Calculated properties

Task: estimate the harmonic transition-state theory on optB88-vdW//rev-vdW-DF2 result for the reaction of adsorbed cyclo[C(CCH2)CHCH(O)CHCHCH] with adsorbed O to adsorbed cyclo[C(CCH)CHCH(O)CHCHCH] and OH on Mo(111) (remark: the same calculation in rev-vdW-DF2 missed its lab check on barriers).
Answer: log10(k_f/s⁻¹) at 200 °C, per site at unit coverages 3.0, log10(k_f/s⁻¹) at 300 °C, per site at unit coverages 4.7, log10(k_f/s⁻¹) at 400 °C, per site at unit coverages 6.0 and log10 of the backward rate constant in site⁻¹ s⁻¹ at 300 °C and unit coverages 7.7

Q: What does harmonic transition-state theory on rev-vdW-DF2 give for SiO* + * → O* + Si* on Ru(10-15), with * a surface site (remark: this method missed its lab check on barriers; the saddle has no imaginary mode on a rigid slab)?
A: The log10 of the forward rate constant in s⁻¹ at 200 °C is 1.5, the log10 of the forward rate constant in s⁻¹ at 300 °C is 3.5, the log10 of the forward rate constant in s⁻¹ at 400 °C is 4.9, the log10 of the backward rate constant in site⁻¹ s⁻¹ at 300 °C and unit coverages is 1.6 and the log10 of the reactive sticking probability at 300 °C is 0.0.